Simulation summary

Calculations on the ionizing electron–SiCl3(OH) collision in the gas phase that yields the SiCl3 cation, a neutral OH fragment and 2 free electrons with ωB97M-V//ωB97X-D3(BJ) (remark: not checked against measurements) yield a thermochemical threshold at 0 K of 13.31 eV.